DFT results

Sb3GaSe2S2Te2 [Cm, no. 8] by DFT (LDA) (remark: doubtful: it includes the strain energy of another functional's geometry) → E_mix (ref. Sb3GaSe4Te2 and Sb3GaS4Te2, both Cm) -3.374 meV/atom